DFT results

When the ligand transfer F* + AlCl(CH3)2 → CH3* + AlFCl(CH3), which hands CH3 to a top Al atom (originally bonded to 2 O and 2 F; already with 2 CH3 in place of as many F) on fluorinated α-Al<sub>2</sub>O<sub>3</sub>(0001), θ(F) = 10.2 nm⁻² (periodic surface cell, 1.37 nm² in area) is calculated with ωB97M-V//r2SCAN+rVV10 (remark: not checked against measurements; a state may be metastable; the starting surface has a lower form), the reaction energy ΔE = E(separated products) − E(separated reactants), lowest-energy surface structure found is 1.31 eV.
We ran optB88-vdW//rev-vdW-DF2 on the reaction CCH2CHCCCHCHC* → CH2CHCCCHCHC* + C* on Ir(100) (remark: not checked against measurements) and found that its energy of reaction with all species adsorbed separately is -0.24 eV.
When the reaction S-S + H2 → S-H + H-S of one molecule with one S-S bond in amorphous GeS2 (mean over 2 typical bonds) is calculated with PBE0-D3(BJ) on r2SCAN+rVV10 geometries (remark: the same calculation in r2SCAN+rVV10 missed its lab check on reaction energies; a learned potential made the glass; many such bonds gave no path; at some sites it includes a lasting rearrangement of the glass), the ΔE<sub>r</sub> with respect to the isolated gas molecule and the empty glass host (exothermic if < 0) is -0.95 eV.
When the reaction N2H4* → NH2NH* + H* on Mo(110) precovered with 6.2 I per nm² (1.12 nm² cell) is calculated with r2SCAN+rVV10//rev-vdW-DF2 (remark: not checked against measurements), the energy of reaction with all species adsorbed separately is -1.05 eV.
When the etch step (*Ge)2(*GeH)Ge• + Cl2(g) → (*Ge)2(*GeH)GeCl + Cl(g) (the dangling bond taking Cl from Cl2) on H-Ge(100) surface (2×1, 1 H on each dimer atom) (simulation box with 1.28 nm² in-plane area) is calculated with r2SCAN+rVV10 (remark: not checked against measurements; other bonds change too; without the halogen atom's spin-orbit coupling), the relative energy of the separated products (separated reactants = 0) is -1.22 eV and the ΔE (separated reactants → adsorbed products) is -2.86 eV.
We ran r2SCAN+rVV10//rev-vdW-DF2 on the reaction Al(C2H5)(Cp)* → Al(C2H5)* + (Cp)* on Al/Cu-terminated θ-CuAl2(101) (remark: this method puts whole depositions too far uphill) and found that its energy of reaction with all species adsorbed separately is -0.16 eV.
When the reaction O-H* + O-Ti(C5H5)(NMe2)2* → (O)2Ti(C5H5)(NMe2)* + HNMe2 (later ligand exchange; following O-H* + TiCp(NMe2)3 → O-Ti(C5H5)(NMe2)2* + HNMe2; the grafted Ti is bonded to one O of the surface) on amorphous SiO<sub>2</sub> surface with 4.1 OH groups per square nanometer (simulation box cross-sectional area: 1.45 nm2) is calculated with HSE06-D3(BJ)//r2SCAN+rVV10 (remark: not checked against measurements; one patch of a glass that a learned potential made), the energy of the separated products relative to the initial state is 0.02 eV, the E<sub>rxn</sub> to the separated products, at the best site found is -0.05 eV, the surface reaction energy before desorption of the gaseous product is -0.32 eV and the desorption energy of the gas-phase product is 0.34 eV.
When the ligand transfer F* + HBr → Br* + HF, which hands Br to a top Mg atom (originally bonded to 5 F) on MgF<sub>2</sub> (110) (periodic surface cell, 1.58 nm² in area) is calculated with r2SCAN+rVV10 (remark: not checked against measurements; the ligand ends on another atom), the ΔE<sub>r</sub> from isolated reactants to desorbed products is 0.39 eV.
When the adsorbate reaction SiCH3* + H* ⟶ CH4* + Si* on the (111) surface of platinum is calculated with r2SCAN+rVV10//rev-vdW-DF2 (remark: not checked against measurements), the energy of reaction with all species adsorbed separately is 1.05 eV.
When the reaction O-H* + SiH2Cl2 → O-SiH2Cl* + HCl (first ligand exchange) on OH-terminated anatase TiO<sub>2</sub>(001) with 4.7 terminal OH groups per nm² (slab model with a 1.28 nm² lateral cell) is calculated with r2SCAN+rVV10 (remark: not checked against measurements; other bonds change too), the reaction energy after desorption of the gaseous product, relative to the separated reactants is 0.11 eV.
We ran r2SCAN+rVV10//rev-vdW-DF2 on the reaction MoH(Cp)* → Mo(Cp)* + H* on Mo/Si-terminated tetragonal MoSi2(110) (remark: this method puts whole depositions too far uphill) and found that its energy of reaction with all species adsorbed separately is 0.91 eV.
We ran optB88-vdW//rev-vdW-DF2 on loss of one H atom from adsorbed NH<sub>2</sub> to the surface, forming NH* and H*, on Al-terminated NiAl(100) (remark: not checked against measurements) and found that its energy of reaction with all species adsorbed separately is 0.19 eV.
When the reaction CoH(PF3)4* → Co(PF3)4* + H* on Co/Si-terminated CoSi2(110) is calculated with r2SCAN+rVV10//rev-vdW-DF2 (remark: this method puts whole depositions too far uphill), the energy of reaction with all species adsorbed separately is 0.26 eV.
We ran optB88-vdW//rev-vdW-DF2 on the reaction RhCp(CO)2* + O* → RhCp(CO)* + CO2* on Rh(100) (remark: this method puts whole depositions too far uphill; an adsorbate's ring lies on the surface, and has nearly left its metal; a ligand is bound by another atom than usual) and found that its energy of reaction with all species adsorbed separately is 0.32 eV.
When the etch step (*Si)(*SiF)2SiF + Cl(g) → (*Si)(*SiF)SiClF + *SiF• (Cl• breaking the Si-Si chain bond) on F-terminated Si(110) (one F per surface Si atom) (simulation box with 1.25 nm² in-plane area) is calculated with RPBE//r2SCAN+rVV10 (remark: not checked against measurements; other bonds change too; without the halogen atom's spin-orbit coupling), the energy of the product state with respect to the non-interacting reactants is -0.25 eV.
When the reaction Si2H6(g) → SiH3* + SiH3* (dissociative adsorption; SiH3 goes to the Al adatom and SiH3 to the Al rest atom) at an adatom and the nearest rest atom (bare Al and bare Al) on 2×2 Al-adatom reconstruction of clean AlN(0001) (simulation box cross-sectional area: 1.00 nm2) is calculated with rev-vdW-DF2//r2SCAN+rVV10 (remark: not checked against measurements; one fragment hasn't reached its own site; other bonds change too; the product isn't quite the equation's), the ΔE from reactants at infinite separation to product is -1.72 eV.